Calculated properties

NaCl-type cerium monoxide | SevenNet-l3i5 (machine-learned potential) | formation energy from the elements -2.89 eV/atom
Cd1 Hg1 Te2 (Pmn2₁, #31) | MS-PBEl | formation energy from the elements -0.30 eV/atom
S12 W2 Y5 (C2/m, #12) | PET-OMat-S (machine-learned potential) | formation energy from the elements -1.52 eV/atom
C8 Si5 Ta3 (P3m1, #156) | r2SCAN-L (remark: doubtful: it includes the strain energy of another functional's geometry) | formation energy from the elements -0.03 eV/atom
Nb3 Ta4 (R-3m, #166) | PBEsol | formation energy from the elements 0.00 eV/atom
Hf4Pd2AgAu5 (I4mm) | PBEsol | formation energy from the elements -0.68 eV/atom
KRuTeO6 (P312) | SevenNet-0 (machine-learned potential) (remark: not the ground state) | formation energy from the elements -1.19 eV/atom
N2 Ti3 Zr1 (Amm2, #38) | MACE-MPA-0 (machine-learned potential) | formation energy from the elements -1.28 eV/atom
Ba1 Mg1 (P4/mmm, #123) | PBEsol | formation energy from the elements -0.07 eV/atom
Hf1 Ir6 Sc4 Ti3 (Cm, #8) | r2SCAN | formation energy from the elements -1.01 eV/atom
Mo2 Ru1 V3 (Cmmm, #65) | HSE06 (remark: doubtful: it includes the strain energy of another functional's geometry) | formation energy from the elements -0.32 eV/atom
AgAlS₂ (silver aluminium sulfide) (Pna2₁, #33) | r2SCAN | formation energy from the elements -0.93 eV/atom
Hf3 S5 Se3 Ti1 (Cm, #8), ultrathin sheet, 1L nanosheet | mBEEF (remark: doubtful: it includes the strain energy of another functional's geometry) | formation energy from the elements -1.50 eV/atom
Ir1 Mo3 Ta4 (Pmmm, #47) | LDA | formation energy from the elements -0.32 eV/atom
Cr5 V3 (P4/mmm, #123) | PET-OMat-S (machine-learned potential) | formation energy from the elements -0.08 eV/atom
Ca1 Ge1 Ir2 Si1 (I4mm, #107) | r2SCAN | formation energy from the elements -0.90 eV/atom
Ge1 Se1 Te1 (P2₁/m, #11) | MACE-MPA-0 (machine-learned potential) (remark: doubtful: it includes the strain energy of another functional's geometry) | formation energy from the elements -0.08 eV/atom
As7 B1 Ga5 In1 (R3m, #160) | r2SCAN+SOC (remark: doubtful: it includes the strain energy of another functional's geometry) | formation energy from the elements -0.28 eV/atom
Cu1 Mg6 Pd2 (P-3m1, #164) | r2SCAN | formation energy from the elements -0.34 eV/atom
As6 Ge1 Li2 Si3 (P1, #1) | r2SCAN | formation energy from the elements -0.25 eV/atom
As1 Ga5 N1 P3 (R3m, #160) | r2SCAN+D3(BJ) | formation energy from the elements -0.36 eV/atom
Co3 Ni1 S6 Se2 (C2/m, #12) | r2SCAN+rVV10 | formation energy from the elements -0.42 eV/atom
Ag1 Cu3 Ge2 Se8 Zn2 (C2, #5) | r2SCAN | formation energy from the elements -0.41 eV/atom
Ge3 Pb1 Si4 Y6 (P1, #1) | PET-OMAD-S (machine-learned potential) | formation energy from the elements -0.76 eV/atom
Mo2 S1 Te3 (Pmn2₁, #31) | HSE06 (remark: doubtful: it includes the strain energy of another functional's geometry) | formation energy from the elements -0.46 eV/atom
Mo1 Se4 Ta1 (Pmma, #51) | rVV10 | formation energy from the elements -0.65 eV/atom
Al1 Co2 Ga3 Hf4 Ir4 Ni2 (Fmm2, #42) | MACE-MPA-0 (machine-learned potential) (remark: doubtful: it relaxed to a cell whose proportions differ from the given one's by over 8%) | formation energy from the elements -0.69 eV/atom
Ag2 Pt1 (P-3m1, #164) | PET-MAD-S 1.6 (machine-learned potential) | formation energy from the elements -0.04 eV/atom
Au1 Nb2 Ta3 (P4/mmm, #123) | HSE06 (remark: doubtful: it includes the strain energy of another functional's geometry) | formation energy from the elements -0.04 eV/atom
N4 Ti4 V1 (I4/m, #87) | SevenNet-l3i5 (machine-learned potential) | formation energy from the elements -1.58 eV/atom
RhPdZnAl (P4mm) | PET-MAD-S 1.6 (machine-learned potential) | formation energy from the elements -0.83 eV/atom
Ag1 Se5 Sn4 (I4/m, #87) | MACE-MPA-0 (machine-learned potential) | formation energy from the elements -0.38 eV/atom